First-principles data

Q: What does r²SCAN+rVV10 give for TiTaNbRh in P4mm?
A: The density of states within about 0.4 eV of the Fermi energy is 0.757 states/eV per atom.

Task: estimate the r²SCAN result for Pd_Ni (site 1 of 3) in Fe4Ni3Pt in #123 (on 1 of 12 sublattice sites).
Answer: density of states within about 0.4 eV of the Fermi energy 0.620 states/eV per atom, electron spin polarization in an energy window around EF -55.96 %, M_tot per cell 56.43 μB and largest local spin magnetic moment μ_spin 3.091 μB

Task: estimate the GGA-PBEsol result for Ge2La2Pd in #12.
Answer: density of states within about 0.4 eV of the Fermi energy 0.668 states/eV per atom

Task: estimate the LDA result for Pd substituting for Ni (site 1 of 3) in TaNi7 in P-6m2 (1 in 21).
Answer: density of states within about 0.4 eV of the Fermi energy 1.395 states/eV per atom

Task: estimate the vdW-DF2 result for Hf6CuTe2 in P-62m.
Answer: density of states within about 0.4 eV of the Fermi energy 0.592 states/eV per atom

Q: What does HSE06+D3(BJ) give for Ge_In (site 1 of 2) in In3Te4 in #166 (on 1 of 12 sublattice sites)?
A: The density of states within about 0.4 eV of the Fermi energy is 0.188 states/eV per atom.

Q: What does vdW-DF2 give for MgPd3Sr3 in #63?
A: The density of states within about 0.4 eV of the Fermi energy is 0.450 states/eV per atom.

Q: What does HSE give for Zr_Y (q = 0) in B4YZr in #191 (24-atom host supercell)?
A: The density of states within about 0.4 eV of the Fermi energy is 0.155 states/eV per atom.

Q: What does HSE give for a sheet of Ge2S3Te?
A: The density of states within about 0.4 eV of the Fermi energy is 0.166 states/eV per atom.

Q: What does GGA-PBEsol give for V_In (q = 0) (12-fold site) in AuIn5Sc in #123 (28-atom host supercell)?
A: The density of states within about 0.4 eV of the Fermi energy is 0.429 states/eV per atom.

Task: estimate the OFR2 result for Al2CoHfIr2Ti2 in #115.
Answer: density of states within about 0.4 eV of the Fermi energy 0.709 states/eV per atom

Task: estimate the r²SCAN+SOC result for Pd_Rh (next to 4 Ni and 8 Rh) in Ni2Rh3 in #139 (on 1 of 15 sublattice sites).
Answer: density of states within about 0.4 eV of the Fermi energy 1.598 states/eV per atom